Calculated properties

crystal  case  theory  shortest O-Ru distance (adsorbate O, surface Ru) [Å]  intramolecular C–H bond length of the adsorbed species [Å]  intramolecular C–O bond length of the adsorbed species [Å]  intramolecular O–H bond length of the adsorbed species [Å]
CH3OH adsorbed on Ru(0001) precovered with 1.3 (Cp) per nm²  1.59 nm² cell  rev-vdW-DF2  2.30  1.10  1.45  0.98